Simulation summary

| crystal | case | functional | remark | result |
|---|---|---|---|---|
| amorphous InGaZnO4 with a surface OH density of 6.9 nm⁻² | surface Ga atom (bonded to 4 O, and to N of the adsorbate; 0.7 Å below the adsorbate-free surface's top heavy atom) beside intact adsorbed HfCp(NMe2)3, coverage 0.86 per nm² | r²SCAN ΔSCF on r²SCAN+rVV10 geometries | its lab check passed, but had no case like this; one small patch, and a learned potential made the glass; the surface is metastable, as it has a lower form; its calibration, in a metal, may not carry over | Ga 2p3/2 core-level binding energy (CLBE, from the surface's pre-adsorption vacuum level, aligned to one measured peak) 1121.77 eV |
| amorphous SiO2 with 4.1 OH per nm² | reaction O-H* + MoO2Cl2 → O-MoO2Cl* + HCl at a full inhibitor layer of (diethylamino)trimethylsilane (bound by SiMe3(NEt2) + H* → SiC3H9* + C4H11N; 2.8 per nm²), 1.45 nm² cell | r²SCAN+rVV10 | one patch of a glass that a learned potential made; the slab has a lower form | Bader charge on the reacting O atom in the transition state -1.40 e; Bader charge on the reacting H atom in the transition state 0.52 e; Bader charge on the reacting Mo atom in the transition state 2.54 e; Bader charge on the reacting Cl atom in the transition state -0.58 e |